{"compound": "Cl₆Fr₂Te", "space_group": "Fm3̄m, #225", "method": "r2SCAN", "average volume per atom [Å³ per atom]": 33.9}